## D03 Fe$_{3}$Ga
GGA-PBEsol results
magnetic moment: 1.49 μB per atom